First-principles data

HgSbSe2 in P3m1
functional: DFT (PBE)
cell volume per atom: 35 Å3/atom

Cr2MoO9 in P-3m1
functional: MACE-MPA-0 (machine-learned potential)
cell volume per atom: 13 Å3/atom

BaCuP in P6_3/mmc
functional: DFT (PBEsol)
cell volume per atom: 22 Å3/atom

Cd4SSe2Te in P3m1
functional: DFT (PBE)
cell volume per atom: 30 Å3/atom